compound	case	method	remark	z(Ni) − z(top atoms of clean surface) [Å]	Ni off-centering distance [Å]	closest nickel–silicon contact distance [Å]	closest nickel–titanium contact distance [Å]	Bader charge of the nickel atom [e]	maximum host-atom displacement [Å]
single Ni_Si substitution 5.4 Å below the Si-terminated (021) surface of C49-TiSi2	setting with a < c < b	rev-vdW-DF2	the real surface would probably be partly covered by its own adatoms; not fully relaxed	-5.48	0.13	2.28	2.61	-0.76	0.27